Simulation summary

SrInAlTe2Se2 (Pnc2) was studied in HSE06 (remark: doubtful: it includes the strain energy of another functional's geometry), where its energy of mixing from SrInAlTe4 and SrInAlSe4 in the P4/nbm structure equals 19.23 meV/atom.